compound; symmetry; theory; result; measured
Dy4CrGa12; Im-3m; r2SCAN; "highest mode slope 6.4 cm-1/GPa; highest mode Gruneisen parameter 2.11; least Gruneisen parameter of modes from 50 cm-1 1.4; bulk modulus 80 GPa"; -
Zr₅Sb₃As; P6₃/mcm, no. 193; r2SCAN; "highest mode slope 2.9 cm-1/GPa; highest mode Gruneisen parameter 1.26; least Gruneisen parameter of modes from 50 cm-1 0.8; bulk modulus 117 GPa"; -
ordered In₁.₅Ga₀.₅O₃; Ia3̄, no. 206; r2SCAN; "highest mode slope 5.5 cm-1/GPa; highest mode Gruneisen parameter 1.50; least Gruneisen parameter of modes from 50 cm-1 0.2; bulk modulus 177 GPa"; -
Sc₄SeS₂; R3̄m, no. 166; r2SCAN; "highest mode slope 5.5 cm-1/GPa; highest mode Gruneisen parameter 1.39; least Gruneisen parameter of modes from 50 cm-1 1.2; bulk modulus 86 GPa"; -
MoSi2-type Ti2Pd; I4/mmm; r2SCAN; "highest mode slope 3.1 cm-1/GPa; highest mode Gruneisen parameter 1.46; least Gruneisen parameter of modes from 50 cm-1 1.39; bulk modulus 151 GPa"; -
TaON; C2/m, no. 12; r2SCAN; "highest mode slope 5.3 cm-1/GPa; highest mode Gruneisen parameter 1.32; least Gruneisen parameter of modes from 50 cm-1 -3.4; bulk modulus 239 GPa"; -
Ba₃CoO₅; I4/mcm, no. 140; r2SCAN+U; "highest mode slope 5.1 cm-1/GPa; highest mode Gruneisen parameter 0.55; least Gruneisen parameter of modes from 50 cm-1 0.16; bulk modulus 77 GPa"; -
Mg₃WN₄; Pmn2₁, no. 31; r2SCAN; "highest mode slope 4.0 cm-1/GPa; highest mode Gruneisen parameter 0.56; least Gruneisen parameter of modes from 50 cm-1 -0.3; bulk modulus 128 GPa"; -
2H-SnS₂; P3̄m1, no. 164; r2SCAN+rVV10; "highest mode slope 1.0 cm-1/GPa; highest mode Gruneisen parameter 0.07; least Gruneisen parameter of modes from 50 cm-1 0.07; bulk modulus 25 GPa"; bulk modulus 27.9 GPa
Nb7Co6; R-3m; r2SCAN; "highest mode slope 2.3 cm-1/GPa; highest mode Gruneisen parameter 1.23; bulk modulus 171 GPa"; -
Mg₃V₂Al₁₈; Fd3̄m, no. 227; r2SCAN; "highest mode slope 7.2 cm-1/GPa; highest mode Gruneisen parameter 1.60; least Gruneisen parameter of modes from 50 cm-1 0.3; bulk modulus 94 GPa"; -
BaMg₂Si₂; I4/mmm, no. 139; r2SCAN; "highest mode slope 12.2 cm-1/GPa; highest mode Gruneisen parameter 1.83; least Gruneisen parameter of modes from 50 cm-1 0.8; bulk modulus 53 GPa"; -
HgP2; R3m; r2SCAN+rVV10; "highest mode slope 4.0 cm-1/GPa; highest mode Gruneisen parameter 0.21; least Gruneisen parameter of modes from 50 cm-1 0.21; bulk modulus 28 GPa"; -
Sr2TiO4; P21/c; r2SCAN; "highest mode slope 4.8 cm-1/GPa; highest mode Gruneisen parameter 0.51; least Gruneisen parameter of modes from 50 cm-1 0.27; bulk modulus 85 GPa"; -
Zr₃TaC₄; Cmmm, no. 65; r2SCAN; "highest mode slope 3.0 cm-1/GPa; highest mode Gruneisen parameter 1.09; least Gruneisen parameter of modes from 50 cm-1 1.09; bulk modulus 257 GPa"; -
CaO₂; Pna2₁, no. 33; r2SCAN; "highest mode slope 4.6 cm-1/GPa; highest mode Gruneisen parameter 0.53; least Gruneisen parameter of modes from 50 cm-1 0.0; bulk modulus 101 GPa"; -